DFT results

Mg2In6Ga in Immm by MACE-MPA-0 (machine-learned potential) (remark: doubtful: the cell and its end members may not have kept one structure) => mixing enthalpy with respect to I4/mmm Mg8Ga and I4/mmm In8Ga -26.81 meV per atom